At the DFT (r2SCAN) level, LiGeBiS3 (No. 156) shows a mh* (harmonic average over directions) of 1.088 m_0, a G_Hill of 15.16 GPa, an E_Hill of 40.81 GPa, an elastic stiffness coefficient c11 of 94.27 GPa and an elastic stiffness coefficient c12 of 35.67 GPa.

According to DFT (r2SCAN), NaLa2TlSe3S (C2/m) (C2/m order with 50% unlike pairs) has a mh* (harmonic average over directions) of 0.362 m_0 and an energy relative to the Pm ordering of 8.733 meV atom⁻¹.

At the HSE06+D3 level, La2GeCl2 (R-3m) (+2.4% biaxial strain in the (0001) plane) (remark: doubtful: two programs disagree under rev-vdW-DF2) shows a mh* (harmonic average over directions) of 0.732 m_0.

At the DFT (PBEsol) level, Cd3MgS2Te2 (No. 25) (+1.6% biaxial strain in the (100) plane, other dimensions held) shows a mh* (harmonic average over directions) of 0.255 m_0, a strain energy of 4.350 meV atom⁻¹ and a mean in-plane normal stress in the tension-positive convention of 1.647 GPa.

At the r2SCAN+rVV10 level, AgInSnTe4 (I-4) shows a mh* (harmonic average over directions) of 0.224 m_0.

According to rVV10, C5H13Cl3N2Cd (No. 4) (remark: doubtful) has a mh* (harmonic average over directions) of 3.030 m_0.

At the DFT (PBEsol) level, α-Al4SiC4 shows a mh* (harmonic average over directions) of 1.065 m_0.

At the DFT (r2SCAN) level, GaAlP2 (R3m) (on the lattice of GaAlAs2) shows a mh* (harmonic average over directions) of 0.250 m_0.